Calculated properties

r2SCAN+rVV10 run on Si(001)-(2×1), bare except at the reaction site, reaction C(CH3)3* → H* + CH2C(CH3)2(g) (β-hydride elimination; the group's β H atom goes to a surface Si atom that is two bonds from its site) at the two atoms of one dimer (Si-C(CH3)3 and Si-H), periodic surface cell, 2.36 nm² (remark: not checked against measurements; a state with two lone dangling bonds may have a lower, spin-polarized form) finished: energy barrier = 1.91 eV, Eb,rev referenced to the adsorbed products = 1.15 eV, overall barrier height, largest energy difference between any state and a later, higher one, counting desorption = 1.91 eV